{"compound": "Ag2CdSnSe4", "space_group": "No. 111", "method": "r2SCAN", "shear modulus [GPa]": 13, "Young's modulus [GPa]": 35}
{"compound": "MnAlO2(BO3)", "space_group": "No. 14", "method": "r²SCAN+U", "formation enthalpy [eV/atom]": -2.56}
{"compound": "Ta3O4N", "space_group": "No. 176", "method": "PET-MAD, harmonic, on a structure that the potential relaxed and DFT didn't", "frequency of the softest zone-centre optic mode with a machine-learning interatomic potential (negative when imaginary) [1/cm]": 30, "maximum phonon frequency at Γ from a machine-learned interatomic potential (no NAC) [1/cm]": 958, "minimum phonon frequency over cell-doubling q-points with a machine-learned interatomic potential (negative values denote imaginary frequencies) [1/cm]": 18, "most negative phonon frequency (MLIP, 0 if no imaginary modes) [1/cm]": 0, "upper limit of the phonon spectrum predicted by an ML potential [1/cm]": 958, "average vibrational frequency calculated with a machine-learned force field [1/cm]": 374}
{"compound": "ZrCo4Cd", "space_group": "No. 216", "system": "double counting: fixed, bands: pbesol, kelvin: 600", "method": "PBEsol+DMFT at 600 K with a fixed double counting, paramagnetic", "energy gap from paramagnetic DMFT [eV]": 0.0, "DMFT mass enhancement": 1.78, "DMFT electronic specific heat coefficient per formula unit [mJ/(mol K²)]": 49.1, "maximum persistent local magnetic moment along one axis in the paramagnetic state (DMFT) [Bohr magnetons]": 0.49, "largest DMFT instantaneous on-site magnetic moment (z component) [Bohr magnetons]": 1.51}
{"compound": "BaCa2O3", "space_group": "No. 164", "method": "r2SCAN", "magnetic moment [Bohr magnetons per atom]": 0.00}
{"compound": "Ti2CoNi3ZnGa", "space_group": "No. 160", "system": "double counting: fixed, bands: pbesol, kelvin: 600", "method": "PBEsol+DMFT at 600 K with a fixed double counting, paramagnetic", "energy gap from paramagnetic DMFT [eV]": 0.0, "DMFT mass enhancement": 1.36, "DMFT electronic specific heat coefficient per formula unit [mJ/(mol K²)]": 13.8, "maximum persistent local magnetic moment along one axis in the paramagnetic state (DMFT) [Bohr magnetons]": 0.29, "largest DMFT instantaneous on-site magnetic moment (z component) [Bohr magnetons]": 1.62}
{"compound": "In3SbS4", "space_group": "No. 62", "method": "r²SCAN+rVV10", "theoretical density [g/cm3]": 5.03, "energy relative to the most stable decomposition products [meV atom⁻¹]": 21, "cohesive energy (E_coh) [eV/atom]": 3.53}
{"compound": "hollandite-type manganese dioxide", "method": "r²SCAN+U", "bulk modulus B [GPa]": 139, "observed": "MnO2 (phase not stated): bulk modulus 340 GPa (polycrystal, adiabatic, Birch-Murnaghan fit, initial density 4.31 g/cm3, shock-wave Hugoniot)"}
{"compound": "SrHgSb2O7", "space_group": "Imma", "method": "HSE06", "volume [Å3/atom]": 13.0}
{"compound": "HfTi2O6", "space_group": "No. 136", "method": "r2SCAN", "formation enthalpy [eV/atom]": -3.44}
{"compound": "CuSn2O3", "space_group": "No. 11", "method": "r²SCAN+rVV10", "formation enthalpy [eV/atom]": -1.39}
{"compound": "W2FeAl2Si4", "space_group": "No. 139", "method": "r2SCAN", "maximum on-site magnetic moment [Bohr magnetons]": 1.32, "magnetization [T]": 0.00, "Fermi-level spin polarization magnitude [%]": 0.00, "lowest energy among non-FM spin configurations, referenced to FM [meV per magnetic atom]": -37}
{"compound": "Bi2CoSnO6", "space_group": "No. 166", "method": "r²SCAN+U+rVV10", "magnetic moment [Bohr magnetons per atom]": 0.00}
{"compound": "MnRuSi2", "space_group": "No. 4", "system": "double counting: fixed, bands: pbesol, kelvin: 600", "method": "PBEsol+DMFT at 600 K with a fixed double counting", "smaller of the magnetic-ion shares of the valence and conduction band edge states in DMFT, taken as 0 when no gap exists or a wide band sets it [%]": 0.00}
{"compound": "CaIrO3-type magnesium metagermanate", "method": "r2SCAN", "formation enthalpy [eV/atom]": -2.21, "observed": "MgGeO3 (phase not stated): formation enthalpy -1208.3 kJ/mol, or -2.5046 eV/atom (298 K)"}
{"compound": "CaVC", "space_group": "No. 1", "method": "r2SCAN", "volume [Å3/atom]": 20.9}
{"compound": "BaMoAgP3", "space_group": "P-1", "method": "r2SCAN", "theoretical density [g/cm3]": 5.72, "energy relative to the most stable decomposition products [meV atom⁻¹]": 86, "cohesive energy (E_coh) [eV/atom]": 4.10, "N(EF) [per eV per atom]": 0.42}
{"compound": "GaMo3O6", "space_group": "No. 206", "method": "r²SCAN+U", "formation enthalpy [eV/atom]": -1.88}
{"compound": "PoTeSe", "space_group": "P21/m", "system": "(111) surface", "method": "r²SCAN+rVV10", "remark": "perhaps lowered by a distortion", "surface energy σ [J m⁻²]": 0.28}
{"compound": "BaSm2Mn2Sb4", "space_group": "I-42d", "method": "r2SCAN", "remark": "4f moments left out", "maximum on-site magnetic moment [Bohr magnetons]": 4.27, "magnetization [T]": 0.00, "lowest energy among non-FM spin configurations, referenced to FM [meV per magnetic atom]": -42}
{"compound": "Ca3YAlSb4", "space_group": "P1", "system": "no spin", "method": "r2SCAN", "volume [Å3/atom]": 30.4}
{"compound": "Be3SiB2", "space_group": "No. 224", "method": "SCAN", "volume [Å3/atom]": 8.5}
{"compound": "TiNiP", "space_group": "Pnma", "system": "(110) surface, no spin", "method": "r2SCAN", "surface energy σ [J m⁻²]": 1.99}
{"compound": "YZn2MoO6", "space_group": "C2/m", "method": "r2SCAN", "theoretical density [g/cm3]": 5.39, "energy relative to the most stable decomposition products [meV atom⁻¹]": 147, "cohesive energy (E_coh) [eV/atom]": 5.25}
{"compound": "ScRuN", "space_group": "No. 143", "method": "r2SCAN", "theoretical density [g/cm3]": 7.24, "energy relative to the most stable decomposition products [meV atom⁻¹]": 124, "cohesive energy (E_coh) [eV/atom]": 6.37, "N(EF) [per eV per atom]": 0.34}
{"compound": "La5Ta2O12", "space_group": "C2/m", "method": "r2SCAN", "shear modulus [GPa]": 56, "Young's modulus [GPa]": 148}
{"compound": "Mo2FeNi3Si3", "space_group": "No. 62", "method": "r2SCAN", "formation enthalpy [eV/atom]": -0.44}
{"compound": "CsFeO2", "space_group": "No. 46", "method": "r²SCAN+U", "formation enthalpy [eV/atom]": -1.77}
{"compound": "RuIrSe4", "space_group": "No. 164", "method": "r²SCAN+rVV10", "theoretical density [g/cm3]": 7.91, "energy relative to the most stable decomposition products [meV atom⁻¹]": 258, "cohesive energy (E_coh) [eV/atom]": 4.41, "N(EF) [per eV per atom]": 0.55}
{"compound": "KNaMn4As2Te2", "space_group": "No. 38", "system": "(1 1 0) facet", "method": "r²SCAN+rVV10", "surface energy σ [J m⁻²]": 0.83}
{"compound": "CuZn2FeO4", "space_group": "No. 164", "method": "r2SCAN", "maximum on-site magnetic moment [Bohr magnetons]": 3.94, "magnetization [T]": 0.00, "lowest energy among non-FM spin configurations, referenced to FM [meV per magnetic atom]": -39}
{"compound": "Sn3Bi2", "space_group": "No. 164", "method": "r²SCAN+rVV10", "formation enthalpy [eV/atom]": 0.01}